Simulation summary

DFT-r2SCAN gives a sheet of Tl₂O (+1.5% biaxial strain in its plane) an energy relative to the unstrained cell of 1.886 meV/atom and a mean in-plane stress, positive in tension of 0.681 N/m.
DFT (LDA) predicts that Mn3FeNi12 (P4/mmm) has a lattice constant a of 3.454 Å, a lattice constant c of 13.84 Å, a density of 9.301 g/cm³, a mean distance to the nearest neighbour of 2.438 Å, a shortest distance from Mn to its first shell of neighbours of 2.442 Å and a longest distance from Mn to its first shell of neighbours of 2.463 Å.
SevenNet-l3i5 (machine-learned potential) gives MgSiN₂ (No. 156) an energy of formation of -0.85 eV/atom.
DFT-PBEsol gives Ag3Cd (P63/mmc) (+2% uniaxial strain along [11-20], other dimensions held) a mean distance to the nearest neighbour of 2.897 Å, a shortest distance from Cd to its first shell of neighbours of 2.915 Å and a longest distance from Cd to its first shell of neighbours of 2.959 Å.
DFT (LDA) gives LaLu₃S₄ (No. 221) (remark: doubtful) a density of states within about 0.2 eV of the Fermi level of 0.460 states/eV per atom.
HSE06@PBE gives TlCl (No. 63) (+1% biaxial strain in the (100) plane, other dimensions held) a theoretical smallest direct gap of 2.972 eV. When unstrained TlCl (CsCl structure, Pm-3m) is measured, the smallest direct gap is 3.41 eV (4.2 K, X6+ to X6-).
DFT-PBEsol gives Li₂TaNbO₆ (No. 123) (remark: doubtful) a mean electron mass of 0.40 m_e.
DFT-PBEsol predicts that Hf₅ZrN₆ (No. 10) has an energy of formation of -1.98 eV/atom.
MACE-MPA-0 (machine-learned potential) predicts that NbRuIrCo (No. 47) has a lowest optical phonon at the zone centre (negative if imaginary) of 108.2 cm⁻¹.
DFT-PBE predicts that EuSnN₂ (No. 156) (-0.8% biaxial strain in the (0001) plane) has a net moment of 1.66 μB/atom.
SevenNet-0 (machine-learned potential) predicts that CaSnS₂ (No. 166) has a volume of 24.8 Å³/atom.
DFT-PBEsol predicts that InWO₃ (No. 221) (+0.75% uniaxial strain along [001]) (remark: without LO-TO splitting) has a top optical phonon of 489 cm-1.